Simulation summary

Within rev-vdW-DF2, an ordered monolayer of the sulfonic acid C10H5F17O3S (R-SO3H → RSO3* + H*, R = 1H,1H,2H,2H-perfluorodecyl, H* on a surface anion) on bare rutile SnO2(110) (remark: not checked against measurements; sensitive to the slab's thickness; a small difference, which magnifies errors) is found to have an energy change per molecule added on taking the packing density from 1.86 to 2.33 per nm² (negative if energy is released) of -3.8 eV and an energy change per molecule added on taking the packing density from 2.33 to 3.11 per nm² (negative if energy is released) of -1.7 eV.
Within HSE06, an interstitial fluorine atom in cubic La2O3 (space group Ia-3, cubic) (remark: the guest may have taken a host atom's site) is found to have a nearest-neighbour F–La distance, charge state +1 of 2.51 Å.
A self-supporting film (orientation (110), thickness 0.64 nm) of cubic Nb3Al (space group Pm-3n, cubic) (7 atomic layers, both faces Nb-terminated and cut 0.92 Å above the next Al layer) was studied in RPBE on rescaled r2SCAN geometries, where its Fermi-level DOS per atom equals 0.913 states/(eV atom).
A C atom (in C8H13Pt; bonded to 3 C and Pt) of reacted Pt(MeCp)Me3 (split into C8H13Pt (on Ge) and CH3 (on Ge)) on clean Ge(100)-p(2×2) with buckled dimers (coverage 0.78 per nm²) was studied in r2SCAN ΔSCF on r2SCAN+rVV10 geometries (remark: its lab check passed, but had no case like this; other products may be lower), where its BE(C 1s) relative to E_vac of the surface prior to adsorption (single-line experimental calibration) equals 289.82 eV.
Within ωB97X-D3(BJ), the reactant-side complex (gas-phase protolysis, Sn(CH3O)2Cl2 + CH3OH → Sn(CH3O)3Cl + HCl) (singlet) is found to have a H-Cl bond distance (bond that forms during the reaction) of 3.48 Å and a hydrogen-chlorine bond order from Mayer analysis for the bond that the reaction forms of 0.00.
Within r2SCAN on HSE06 geometries, platinum at the aluminum position in sapphire (Al2O3) (charge 0, spin 1/2, about C1 symmetry, nucleus: O with 4 Al at 1.82 to 2.01 Å, 4.26 Å from the atom with the most spin) (remark: in a test radical the isotropic part was over 25% off the all-electron value) is found to have an a_iso(¹⁷O) of -6.64 MHz and a ¹⁷O anisotropic HFCC A_aniso (A∥ = A_iso + 2A_aniso) of -1.32 MHz.
Within r2SCAN+rVV10, magnesium-doped BeO, hexagonal BN-like polymorph with planarity enforced, 25% cation-site doping (stress-free, one quasi-random Be36Mg12O48 cell) is found to have an effective coordination number of Be of 3.0, a mean interatomic distance from Be to its bonded neighbors of 1.595 Å, an effective coordination number of Mg of 4.1, a mean interatomic distance from Mg to its bonded neighbors of 1.925 Å, an effective coordination number of O of 2.6 and a mean interatomic distance from O to its bonded neighbors of 1.617 Å.
an O vacancy with added 2 H near the interface of amorphous La2O3 on amorphous HfO2 (0.5 Å into the amorphous HfO2 from interface 1) was studied in HSE06 (remark: one site in one model; its depth differs with its charge; this method missed its lab check), where its isotropic 139La hyperfine parameter at the most spin-polarized atom in charge state +1 equals 299.6 MHz.
Within HSE06 ΔSCF on r2SCAN geometries, the arsenic-boron pair (As(Si)–B(Si)) in 4H-SiC (4H polytype, charge 0, on the Si site with 4 C at 1.88 to 1.89 Å and the Si site with 4 C at 1.89 to 1.90 Å, atom: C with 1 B at 1.77 Å, 2 Si at 1.90 to 1.91 Å and 1 As at 1.93 Å, 1.8 Å from the defect) (remark: such values missed their lab check) is found to have a carbon 1s core-electron binding energy minus its value at the same site in the defect-free lattice of 0.59 eV and a C 1s binding energy minus its site-averaged value in the defect-free lattice of 0.61 eV.
the reaction CH* → C* + H* on Al-terminated Al3Ti(110) precovered with 10.7 C per nm² (1.4 nm² cell) was studied in r2SCAN+rVV10//rev-vdW-DF2 (remark: the same calculation in rev-vdW-DF2 missed its lab check on clean surfaces' barriers; the surface itself rearranges; the layer rearranges into a lower form than its reference; an adsorbed state may be short-lived; the layer has a lower arrangement that the search missed; counts from the reactant's rearranged layer; may include a further rebuilding of the surface), where its activation energy from the adsorbed reactant equals 1.41 eV.
Within r2SCAN with half a core hole, an O atom (neighbours Ga at 1.85 Å (which has 4 O), Ga at 2.01 Å (5 O), In at 2.08 Å (5 O)) in a-InGaZnO4 obtained at a quenching rate of 270 K ps⁻¹ (defect-free, quenched sample 8, 1 eV broadening, energy scale calibrated to ZnO's measured peak) (remark: such values missed their lab check; a learned potential made the glass) is found to have a X-ray absorption onset E_onset at the O K edge (0.25 Mb criterion) of 532.32 eV, an E_centroid (O K-edge XAS, 528–548 eV) of 538.67 eV, a 1st peak energy in O K-XANES (of 2 peaks) of 535.2 eV and an O K-edge XAS peak position (peak 2 of 2) of 541.5 eV.
Within ωB97X-D3(BJ), the reactant complex of the gas-phase protolysis Sc(MeCp)3 + CH3OH → Sc(CH3O)(MeCp)2 + MeCpH (singlet; MeCpH: 1-methylcyclopentadiene) is found to have an entropy relative to the separated reactants at 298 K and 1 bar of -168.8 J/(mol K) and a total Hirshfeld charge of the reactant 1 fragment of -0.13 e.